[PET-MAD-S 1.6 (machine-learned potential)] CaScZn₄ (space group #47), biaxially strained by +2% in the (001) plane, cell otherwise fixed: lowest optical phonon at the zone centre (negative if imaginary) = 83.11 cm⁻¹
[r2SCAN+D4] Ca₃GaAsO₃ (space group #194) (remark: doubtful): mean electronic relative permittivity = 5.556, long-wavelength refractive index (mean over directions) = 2.357
[M11-L] Hf₃SSe₅ (space group #146): mean electron mass = 0.63 m_e
[GGA-PBEsol] NaAlBiH (space group #186) (remark: doubtful): mean electronic relative permittivity = 10.30, long-wavelength refractive index (mean over directions) = 3.209